Simulation summary

1. BeZn3S2Se2 (space group Cmm2): DD-PBE0 calculated bandgap 3.37 eV
2. F2 Pt1 S6 (space group C2/m): DD-r²SCANH+SOC calculated bandgap 3.00 eV
3. Al2 As2 In1 P1 (space group I-4m2), at the lattice parameters of GaAl$_{2}$PAs$_{2}$: PBEsol calculated bandgap 1.16 eV
4. Au1 Pd3 (space group I4/mmm), at the lattice parameters of AuCu$_{3}$: PBEsol calculated bandgap 0.00 eV
5. NaAg3HfS4 (space group P-43m): HSE12s calculated bandgap 2.50 eV
6. Co2AgSn4 (space group R-3m): HSE06 calculated bandgap 0.00 eV
7. ordered Sn$_{0.125}$Ge$_{0.25}$Si$_{0.625}$ (space group R3m): r²SCAN calculated bandgap 0.29 eV
8. ordered AlP$_{0.5}$Sb$_{0.5}$ (space group R3m), external pressure of 4 GPa: GLLB-SC calculated bandgap 0.94 eV